| Compound | Space group | Case | Functional | Remark | Result |
|---|---|---|---|---|---|
| AlLa$_2$NiO$_6$ | No. 123 | - | MACE-MPA-0 (machine-learned potential) | without LO-TO splitting | top optical phonon 591 cm⁻¹ |
| Hf2SnSiO8 | I-4m2 | - | r2SCAN meta-GGA | - | calculated band gap 4.1 eV |
| MoS$_2$Se$_2$W | No. 187 | biaxially strained by +3.6% in the (0001) plane | MACE-MPA-0+D3(BJ) (machine-learned potential) | without LO-TO splitting | top optical phonon 425 cm⁻¹ |
| Cl$_4$I$_4$NbSb | No. 44 | - | rev-vdW-DF2 | - | volume 33 Å³ per atom |